| compound | symmetry | case | theory | surface energy σ [J/m2] |
|---|---|---|---|---|
| Ru2Ti3 | P4/mmm | (1 0 1) facet, t_film = 11.9 Å | r2SCAN+rVV10 | 3.13 |